Relaxed structures from a DFT study of 4H-SiC (P63mc) with Tl on 1.56% of the Si sites (7.6×10²⁰ cm⁻³); periodic array of neutral dopants, site beside 4 C (hexagonal), at the undoped r2SCAN lattice

They can include metastable forms, forms that only their symmetry keeps from distorting, and reference structures, such as a clean host or a free molecule. Many lattices were held, and may come from another functional.

A doped cell (64 C, 63 Si and 1 Tl atoms, net moment 0.8 μB), relaxed in r2SCAN on the undoped crystal's lattice:
128
Lattice="0 0 10.0772 12.3113 0 0 -6.1556 10.6619 0" pbc="T T T"
Si -1.539 2.665 0.003
Si -3.078 5.331 -0.001
Si 0 5.331 -0.001
Si -4.617 7.997 0.003
Si -1.539 7.997 -0.001
Si 1.539 7.997 0.003
C 0.229 0.132 1.787
C 9.005 0.132 1.787
C 4.617 7.732 1.787
C 3.11 0.005 1.884
C 6.123 0.005 1.884
C -1.539 2.666 1.892
C 1.559 2.691 1.884
C 4.617 2.665 1.882
C 7.674 2.691 1.884
C -3.076 5.332 1.888
C -0.002 5.332 1.888
C 3.065 5.3 1.884
C 6.168 5.3 1.884
C -4.616 7.996 1.892
C -1.539 7.994 1.888
C 1.539 7.996 1.892
Si 0.028 1.807 2.519
Si 3.083 1.78 2.518
Si 6.15 1.78 2.518
Si 9.206 1.807 2.519
Si -1.539 4.444 2.521
Si 1.534 4.445 2.522
Si 4.617 4.436 2.518
Si 7.699 4.445 2.522
Si -3.076 7.107 2.521
Si -0.001 7.107 2.521
Si 3.065 7.069 2.519
Si 6.168 7.069 2.519
Si -4.577 9.782 2.519
Si -1.539 9.768 2.522
Si 1.499 9.782 2.519
Tl 4.617 9.773 2.538
C 0.001 1.773 4.415
C 3.078 1.777 4.411
C 6.155 1.777 4.411
C 9.232 1.773 4.415
C -1.539 4.443 4.415
C 1.536 4.444 4.412
C 4.617 4.442 4.411
C 7.697 4.444 4.412
C -3.078 7.108 4.415
C 0 7.108 4.415
C 3.082 7.108 4.415
C 6.152 7.108 4.415
C -4.619 9.777 4.415
C -1.539 9.77 4.412
C 1.541 9.777 4.415
C 4.617 9.773 4.687
Si 3.079 -0.001 5.035
Si 6.155 -0.001 5.035
Si 1.539 2.667 5.035
Si 4.617 2.665 5.035
Si 7.695 2.667 5.035
Si 10.772 2.663 5.036
Si -3.077 5.332 5.04
Si -0.001 5.332 5.04
Si 3.077 5.33 5.035
Si 6.157 5.33 5.035
Si -1.539 7.995 5.04
Si 1.541 7.998 5.036
Si 7.692 7.998 5.036
Si 0.011 0.006 5.096
Si 9.222 0.006 5.096
Si 4.617 7.984 5.096
C -1.539 2.665 6.926
C 1.541 2.671 6.919
C 4.617 2.665 6.922
C 7.693 2.671 6.919
C -3.077 5.331 6.928
C 0 5.331 6.928
C 3.074 5.327 6.919
C 6.159 5.327 6.919
C -4.617 7.997 6.926
C -1.539 7.996 6.928
C 1.539 7.997 6.926
C -3.072 10.661 6.919
C -0.006 10.661 6.919
C 0.023 0.013 6.97
C 9.211 0.013 6.97
C 4.617 7.97 6.97
Si 1.56 0.901 7.558
Si 4.617 0.889 7.551
Si 7.673 0.901 7.558
Si 10.772 0.893 7.571
Si 0 3.554 7.557
Si 3.078 3.554 7.551
Si 6.156 3.554 7.551
Si 9.233 3.554 7.557
Si -1.539 6.219 7.559
Si 1.539 6.219 7.557
Si 4.617 6.195 7.558
Si 7.694 6.219 7.557
Si -3.078 8.885 7.557
Si 0 8.885 7.557
Si 3.074 8.883 7.571
Si 6.159 8.883 7.571
C 1.572 0.907 9.428
C 4.617 0.891 9.444
C 7.662 0.907 9.428
C 3.08 3.553 9.444
C 6.154 3.553 9.444
C 4.617 6.182 9.428
C 10.772 0.892 9.461
C 0.001 3.553 9.453
C 9.232 3.553 9.453
C -1.539 6.219 9.453
C 1.54 6.219 9.453
C 7.693 6.219 9.453
C -3.078 8.886 9.453
C 0 8.886 9.453
C 3.075 8.883 9.461
C 6.158 8.883 9.461
Si 0.033 0.019 10.042
Si 9.2 0.019 10.042
Si 4.617 7.958 10.042
Si 3.085 0.003 10.074
Si 6.148 0.003 10.074
Si 1.546 2.67 10.074
Si 4.617 2.665 10.071
Si 7.688 2.67 10.074
Si 3.077 5.323 10.074
Si 6.156 5.323 10.074

A doped cell (64 C, 63 Si and 1 Tl atoms, net moment 0.8 μB), relaxed in r2SCAN on the undoped crystal's lattice:
128
Lattice="0 0 10.0772 12.3113 0 0 -6.1556 10.6619 0" pbc="T T T"
Tl 0 0 0.047
Si 4.621 2.668 0.001
Si 7.691 2.668 0.001
Si -3.073 5.334 0.004
Si 3.073 5.334 0.004
Si 6.156 5.326 0.001
Si 0 10.656 0.004
C -1.537 2.664 1.891
C 1.537 2.664 1.891
C 4.617 2.665 1.888
C 7.695 2.665 1.888
C -3.077 5.332 1.888
C 0 5.332 1.883
C 3.077 5.332 1.888
C 6.156 5.331 1.888
C -4.617 7.999 1.891
C -1.538 7.996 1.883
C 1.538 7.996 1.883
C 4.617 7.999 1.891
C -3.08 10.661 1.891
C 0 10.66 1.888
C 3.08 10.661 1.891
C 0 0 2.19
Si 3.078 1.777 2.521
Si 6.156 1.777 2.519
Si 9.234 1.777 2.521
Si -1.539 4.444 2.518
Si 1.539 4.444 2.518
Si 4.616 4.443 2.519
Si 7.695 4.443 2.519
Si -3.076 7.107 2.518
Si 0 7.108 2.515
Si 3.076 7.107 2.518
Si 6.156 7.108 2.521
Si -1.537 9.772 2.518
Si 1.537 9.772 2.518
Si 0 1.795 2.579
Si -4.602 9.765 2.579
Si 4.602 9.765 2.579
C 3.077 1.776 4.415
C 6.156 1.777 4.413
C 9.234 1.776 4.415
C -1.539 4.449 4.407
C 1.539 4.449 4.407
C 4.617 4.442 4.413
C 7.695 4.442 4.413
C -3.072 7.104 4.407
C 0 7.108 4.409
C 3.072 7.104 4.407
C 6.156 7.109 4.415
C -1.533 9.77 4.407
C 1.533 9.77 4.407
C 0 1.804 4.46
C -4.593 9.76 4.46
C 4.593 9.76 4.46
Si 0 0 5.046
Si -1.542 2.681 5.042
Si 1.542 2.681 5.042
Si 4.616 2.665 5.038
Si 7.695 2.665 5.038
Si -3.077 5.332 5.034
Si 0 5.333 5.034
Si 3.077 5.332 5.034
Si 6.156 5.332 5.038
Si -4.605 7.986 5.042
Si -1.537 7.995 5.034
Si 1.537 7.995 5.034
Si 4.605 7.986 5.042
Si -3.063 10.657 5.042
Si 0 10.66 5.034
Si 3.063 10.657 5.042
C -1.545 2.685 6.913
C 1.545 2.685 6.913
C 4.618 2.666 6.928
C 7.694 2.666 6.928
C -3.077 5.332 6.921
C 0 5.333 6.922
C 3.077 5.332 6.921
C 6.156 5.33 6.928
C -4.603 7.981 6.913
C -1.537 7.995 6.922
C 1.537 7.995 6.922
C 4.603 7.981 6.913
C -3.057 10.657 6.913
C 0 10.66 6.921
C 3.057 10.657 6.913
C 0 0 6.951
Si 1.576 0.91 7.527
Si 10.736 0.91 7.527
Si 6.156 8.842 7.527
Si 4.624 0.889 7.559
Si 7.687 0.889 7.559
Si 0 3.555 7.551
Si 3.082 3.56 7.559
Si 6.156 3.554 7.558
Si 9.23 3.56 7.559
Si -1.539 6.219 7.554
Si 1.539 6.219 7.554
Si 4.613 6.213 7.559
Si 7.698 6.213 7.559
Si -3.077 8.884 7.551
Si 0 8.885 7.554
Si 3.077 8.884 7.551
C 1.765 1.019 9.357
C 10.546 1.019 9.357
C 0 3.554 9.448
C -1.538 6.22 9.449
C 1.538 6.22 9.449
C 6.156 8.624 9.357
C -3.078 8.885 9.448
C 0 8.884 9.449
C 3.078 8.885 9.448
C 4.649 0.891 9.452
C 7.662 0.891 9.452
C 3.096 3.581 9.452
C 6.156 3.554 9.452
C 9.215 3.581 9.452
C 4.602 6.19 9.452
C 7.709 6.19 9.452
Si 3.118 0.004 10.076
Si 9.193 0.004 10.076
Si 1.562 2.698 10.076
Si 10.749 2.698 10.076
Si 0 5.333 10.073
Si -1.537 7.995 10.073
Si 1.537 7.995 10.073
Si 4.6 7.96 10.076
Si 7.711 7.96 10.076
